Simulation summary

| crystal | space group | system | functional | calculated VBM–CBM gap [eV] |
|---|---|---|---|---|
| GdInN2 | R-3m | (11-20) surface, 5.2 Å film | HSE06+D3(BJ) | 0.22 |